compound & space group & system & theory & remark & result \\
\hline
BaFe4O7 & P63/m & +2.25% uniaxial strain along [1-100], other dimensions held & MACE-MPA-0 (machine-learned potential) & not the ground state & energy difference ΔE with respect to the unstrained lattice 3.957 meV/atom; longitudinal stress in uniaxial tension (+) or compression (−) 3.983 GPa \\
Sr2PtAl & R3m, rhombohedral & (0001) in-plane biaxial strain of +1.2% & PET-OMat-S (machine-learned potential) & - & energy difference ΔE with respect to the unstrained lattice 2.481 meV/atom; ⟨σ_∥⟩ (tension positive) 0.929 GPa \\
Ga4In3P5As2 & R3m & -1.5% biaxial strain in the (0001) plane & PET-MAD-S 1.6 (machine-learned potential) & - & energy difference ΔE with respect to the unstrained lattice 4.897 meV/atom; ⟨σ_∥⟩ (tension positive) -2.296 GPa \\
RuNi2Al3 & P-3m1, trigonal & (11-20) in-plane biaxial strain of +0.75% & MACE-MPA-0 (machine-learned potential) & - & energy difference ΔE with respect to the unstrained lattice 1.408 meV/atom; ⟨σ_∥⟩ (tension positive) 2.335 GPa \\
CoPtNi2Si4 & Pm, monoclinic & under uniaxial strain of -2% in the [100] direction & PET-OMat-S (machine-learned potential) & - & energy difference ΔE with respect to the unstrained lattice 2.635 meV/atom; longitudinal stress in uniaxial tension (+) or compression (−) -3.364 GPa \\
ordered Si0.5Ge0.25Sn0.25 & P2/m, monoclinic & (010) in-plane biaxial strain of +1.5% & r2SCAN-L & - & energy difference ΔE with respect to the unstrained lattice 4.719 meV/atom; ⟨σ_∥⟩ (tension positive) 2.012 GPa \\
epsilon carbide (Fe3C) & - & (0001) in-plane biaxial strain of -2.25% & PET-OMat-S (machine-learned potential) & - & energy difference ΔE with respect to the unstrained lattice 9.604 meV/atom; ⟨σ_∥⟩ (tension positive) -6.910 GPa \\
NbIr & P4/mmm, tetragonal & (100) in-plane biaxial strain of -1.6% & vdW-DF3-opt2 & doubtful & energy difference ΔE with respect to the unstrained lattice 13.94 meV/atom \\
Mn2CoAl3 & P4/mmm & +3% biaxial strain in the (001) plane & DFT-PBEsol & - & energy difference ΔE with respect to the unstrained lattice 10.72 meV/atom; ⟨σ_∥⟩ (tension positive) 2.569 GPa \\
C15 ZrFe2 & Fd-3m, cubic & (001) in-plane biaxial strain of -1% & SevenNet-0 (machine-learned potential) & - & energy difference ΔE with respect to the unstrained lattice 1.825 meV/atom; ⟨σ_∥⟩ (tension positive) -2.027 GPa \\
Pt3Ir2Co5 & P3m1, trigonal & (0001) in-plane biaxial strain of +0.75% & DFT-r2SCAN & doubtful & energy difference ΔE with respect to the unstrained lattice 2.120 meV/atom \\
orthorhombic SiSe2 & Ibam & -3% biaxial strain in the (001) plane & r2SCAN+D3(BJ) & - & energy difference ΔE with respect to the unstrained lattice 5.094 meV/atom; ⟨σ_∥⟩ (tension positive) -1.031 GPa \\